With HSE06, with r2SCAN's spin-orbit correction, we obtain for cubic spinel CdIn2O4 a calculated photodiode band gap of 2.52 eV.
With HSE06, with r2SCAN's spin-orbit correction, we obtain for Ba4Bi2O (space group I4mm) a calculated photodiode band gap of 0.55 eV.
With HSE06, with r2SCAN's spin-orbit correction, we obtain for Sb2TeSe2 (space group R-3m) a calculated photodiode band gap of 0.50 eV.
Calculations on orthorhombic LaYO3 (space group Pnma) with HSE06, with r2SCAN's spin-orbit correction yield a calculated photodiode band gap of 6.32 eV.
With HSE06, with r2SCAN's spin-orbit correction, we obtain for Sb4Se3S3 (space group P2_1/m) a calculated photodiode band gap of 1.48 eV.
Calculations on Rb4In2S5 (space group P-1) with HSE06, with r2SCAN's spin-orbit correction yield a calculated photodiode band gap of 3.15 eV.
With HSE06, with r2SCAN's spin-orbit correction, we obtain for antimonselite (Sb2Se3) a calculated photodiode band gap of 1.32 eV.
With HSE06, with r2SCAN's spin-orbit correction, we obtain for Nb3SBr4Cl3 (space group P3m1) (wavelength: 355, thickness: 2000, diameter: 50, bias: 3, gap: HSE06, bands: semilocal) a calculated photodiode band gap of 1.61 eV.
With HSE06, with r2SCAN's spin-orbit correction, we obtain for BaAg4Te3 (space group Cmcm) (wavelength: 850, thickness: 1500, diameter: 30, bias: 3, gap: HSE06, bands: hse06, electron mobility: 250, hole mobility: 35) (remark: with an input set by hand) a calculated photodiode band gap of 0.71 eV.
With G0W0 from r2SCAN, with r2SCAN's spin-orbit correction, we obtain for In2Te2S (space group Cc) (wavelength: 405, thickness: 500, diameter: 20, bias: 1.2, gap: G0W0, bands: semilocal) a calculated photodiode band gap of 2.05 eV.
Calculations on perovskite NaSbO3 with HSE06, with r2SCAN's spin-orbit correction yield a calculated photodiode band gap of 3.03 eV.
Calculations on ilmenite-type CuVO3 (space group R-3) (wavelength: 248, thickness: 2000, diameter: 50, bias: 3, gap: HSE06, bands: hse06) with HSE06, without spin-orbit coupling yield a calculated photodiode band gap of 1.43 eV.
Calculations on Bi2S3 (space group Pnma) with HSE06, with r2SCAN's spin-orbit correction yield a calculated photodiode band gap of 1.41 eV.
Calculations on Al2SiTe (space group I-42d) with HSE06, with r2SCAN's spin-orbit correction yield a calculated photodiode band gap of 1.48 eV.
With HSE06, with r2SCAN's spin-orbit correction, we obtain for AgCu2PS4 (space group Pmn21) a calculated photodiode band gap of 2.42 eV.
With HSE06, with r2SCAN's spin-orbit correction, we obtain for PbZrO4 (space group P2/c) (wavelength: 248, thickness: 2000, diameter: 50, bias: 3, gap: HSE06, bands: semilocal) a calculated photodiode band gap of 3.31 eV.
Calculations on Sm2S3 (space group Pnma) with HSE06, without spin-orbit coupling (remark: 4f levels left out) yield a calculated photodiode band gap of 1.36 eV.
With HSE06, with r2SCAN's spin-orbit correction, we obtain for HgZn2Se3 (space group Imm2) a calculated photodiode band gap of 1.27 eV.
Calculations on RbSb2Se4 (space group P-1) with HSE06, with r2SCAN's spin-orbit correction yield a calculated photodiode band gap of 1.57 eV.
Calculations on CuAlS2 (space group R-3m) with HSE06, without spin-orbit coupling yield a calculated photodiode band gap of 2.55 eV.
With HSE06, with r2SCAN's spin-orbit correction, we obtain for Bi4O7 (space group P-1) a calculated photodiode band gap of 2.13 eV.
With HSE06, with r2SCAN's spin-orbit correction, we obtain for YInN2 (space group Pnma) a calculated photodiode band gap of 1.73 eV.
With HSE06, with r2SCAN's spin-orbit correction, we obtain for AgGaO2 (space group Pna2_1) a calculated photodiode band gap of 1.78 eV.
Calculations on CuGa2AsS2 (space group I-4m2) with HSE06, with r2SCAN's spin-orbit correction yield a calculated photodiode band gap of 1.20 eV.